Simulation summary

| Compound | Case | Theory | Remark | Internal C-N bond length of the adsorbate [angstrom] | Internal N-Si bond length of the adsorbate [angstrom] | Maximum Si–H bond distance in the adsorbate [angstrom] |
|---|---|---|---|---|---|---|
| adsorbed SiH3N(CH3)2 on Si-terminated NbSi2(10-12) carrying 16.3 pre-adsorbed F per nm² | cell cross-section 1.53 nm^2 | rev-vdW-DF2 | the surface itself rearranges; it may split as it lands; the layer has a lower arrangement that the search missed; may include a further rebuilding of the surface | 1.45 | 1.75 | 1.50 |